First-principles data

Ta2VIr3Rh3Zn3 (Imm2, No. 44) / PBEsol / speed of sound (longitudinal, polycrystalline): 5.162 km s⁻¹ / polycrystalline transverse sound velocity: 2.617 km s⁻¹ / Debye temperature from elastic wave velocities: 361.7 K
PdPt3Ag4 (C222) / PBEsol / speed of sound (longitudinal, polycrystalline): 4.160 km s⁻¹ / polycrystalline transverse sound velocity: 1.931 km s⁻¹ / Debye temperature from elastic wave velocities: 258.9 K
Fr2CsHF2 (C2/m) / PBEsol / speed of sound (longitudinal, polycrystalline): 2.269 km s⁻¹ / polycrystalline transverse sound velocity: 1.246 km s⁻¹ / Debye temperature from elastic wave velocities: 134.8 K
ordered Zr2Si0.25Ge0.75 (P422, No. 89) / PBEsol / speed of sound (longitudinal, polycrystalline): 5.960 km s⁻¹ / polycrystalline transverse sound velocity: 3.558 km s⁻¹ / Debye temperature from elastic wave velocities: 437.1 K